Simulation summary

rev-vdW-DF2 gives the band of the symmetric N-H stretch of hydrogen-bonded NH2 bonded to Ru and Si (one mode per cell) at the reacting site after the step Ru(chd)(CO)3 → Ru(chd)(CO)2* + CO (chd = 1,3-cyclohexadiene) on β-Si3N4(0001) covered with NH2 (6.0 nm⁻²) and NH (6.0 nm⁻²) (1.5 nm² cell) (remark: the product may have lower forms) a d_avg of the bonds involved in the stretching mode of 1.032 Å. PBEsol gives the band of the symmetric Si-C stretch of CH3 bonded to Si (one mode per cell) at the reacting site after the step O-H* + SiMe3(NEt2) → O-SiMe2(NEt2)* + CH4 on SiO2(101) (α-cristobalite, 4.9 single silanols/nm²) (1.6 nm² cell) (remark: the product may have lower forms) a d_avg of the bonds involved in the stretching mode of 1.859 Å. r²SCAN+rVV10 gives the band of the antisymmetric W-Cl stretch of Cl bonded to Mo and W (one mode per cell) at the reacting site after the step WCl5 → WCl4* + Cl* on Mo(110) with no preadsorbed species (1.1 nm² cell) (remark: the product may have lower forms) a d_avg of the bonds involved in the stretching mode of 2.394 Å and a Cartesian IFC between the bonded atoms in the bond direction of 7.8 eV/Å². PBEsol predicts that the band of the O-H stretch of OH bonded to three La (7 modes per cell) on hydroxylated h-La2O3(0001) (10.0 OH nm⁻²) (1.2 nm² cell) (remark: one of several forms of this termination) has a d_avg of the bonds involved in the stretching mode of 0.972 Å. r²SCAN+rVV10 predicts that the band of the symmetric C-H stretch of CH3 bonded to Si (one mode per cell) at the reacting site before the step SiMe3* → SiMe2* + Me* (earlier: SiMe3(NMe2) dissociates at its bond to NMe2) on Ru(0001) with no preadsorbed species (1.0 nm² cell) has a d_avg of the bonds involved in the stretching mode of 1.096 Å and a Cartesian IFC between the bonded atoms in the bond direction of 29.6 eV/Å². r²SCAN+rVV10 predicts that the band of the Si-H stretch of SiH bonded to three Si (4 modes per cell) at the reacting site before the step Si-H* + Hf(OMe)4 → Si-Hf(OMe)3* + MeOH on Si(100)-(2×1), with one H on each dimer atom (1.2 nm² cell) has a d_avg of the bonds involved in the stretching mode of 1.493 Å and a Cartesian IFC between the bonded atoms in the bond direction of 16.1 eV/Å². rev-vdW-DF2 predicts that the band of the Ga-O stretch of OH bonded to Ga (mixed with the bend of OH bonded to two Zn; the lower in wavenumber of 2 such; 2 modes per cell) at the reacting site before the step O-H* + HfCl4 → O-HfCl3* + HCl on amorphous InGaZnO4 slab bearing 6.9 OH per square nanometer of surface (1.2 nm² cell) (remark: one small patch, and a learned potential made the glass) has a d_avg of the bonds involved in the stretching mode of 1.840 Å. PBEsol predicts that the band of the Al-F stretch of F bonded to two Al (one mode per cell) at the reacting site after the step MoF6 → MoF5* + F* on Al(111) with no preadsorbed species (1.1 nm² cell) (remark: the product may have lower forms) has a d_avg of the bonds involved in the stretching mode of 1.848 Å.